First-principles data

## IrGaAl4 (Fddd, #70), Ru-for-Ir substitution, 1/4 substitution
HSE06 results
mean density of states in a window of roughly ±0.4 eV centred on EF: 0.288 states/eV per atom

## Mg4Pd2Sn5 (P2/m, #10), neutral Sn-site vacancy (site 2 of 3), calculated in a cell of 33 atoms
AM05 results
mean density of states in a window of roughly ±0.4 eV centred on EF: 0.370 states/eV per atom

## Ba2CaFeO6 (Fm-3m, #225), neutral Ca-on-Ba antisite defect, calculated in a cell of 30 atoms
PBEsol results
mean density of states in a window of roughly ±0.4 eV centred on EF: 0.524 states/eV per atom
spin polarisation in the vicinity of the Fermi level: -43.00 %
total spin moment per cell: 12 Bohr magnetons
largest on-site spin moment: 2.206 Bohr magnetons

## SnGe3Si (Cm)
HISS results
mean density of states in a window of roughly ±0.4 eV centred on EF: 0.015 states/eV per atom

## Sr2Rh2Ga3 (C2/m)
HSEsol results
mean density of states in a window of roughly ±0.4 eV centred on EF: 0.330 states/eV per atom

## Ti2MoP2 (P4/mbm, #127)
BLYP results
mean density of states in a window of roughly ±0.4 eV centred on EF: 0.677 states/eV per atom

## IrAlO4 (I41md, #109)
BEEF-vdW results
mean density of states in a window of roughly ±0.4 eV centred on EF: 0.335 states/eV per atom

## Li6Ce2Bi3As (Cm, #8)
r2SCAN results
mean density of states in a window of roughly ±0.4 eV centred on EF: 1.174 states/eV per atom
spin polarisation in the vicinity of the Fermi level: 91.89 %
largest on-site spin moment: 0.892 Bohr magnetons

## Hf3Ti2C2N3 (Imm2)
BEEF-vdW results
mean density of states in a window of roughly ±0.4 eV centred on EF: 0.313 states/eV per atom

## lanthanum vanadite (R-3c, #167), Zr-for-La substitution, 1/6 substitution
HSE06 results
remark: not the ground state; doubtful: the cell isn't fully relaxed
mean density of states in a window of roughly ±0.4 eV centred on EF: 0.002 states/eV per atom
total spin moment per cell: 13 Bohr magnetons
largest on-site spin moment: 2.240 Bohr magnetons

## rutile VO2 (P42/mnm), W substituting for V, 12.5% W
AM05 results
mean density of states in a window of roughly ±0.4 eV centred on EF: 0.502 states/eV per atom
spin polarisation in the vicinity of the Fermi level: 70.61 %
total spin moment per cell: 8.85 Bohr magnetons
largest on-site spin moment: 1.294 Bohr magnetons

## Cu3Ge (P63/mmc), neutral N interstitial, 24-atom cell
MS2 results
mean density of states in a window of roughly ±0.4 eV centred on EF: 0.288 states/eV per atom